Simulation summary

Task: estimate the r²SCAN result for the (100) surface of MnCo7 [Im-3m].
Answer: surface energy per unit area 2.61 J m-2